Computed values

Within LDA (VWN), Ta3Nb2WC6 [P-62m] (remark: doubtful: it includes the strain energy of another functional's geometry) is found to have an energy of mixing ΔE_mix (reference states: TaNbC2 and TaWC2, both in space group P-6m2) of 13.38 meV per atom.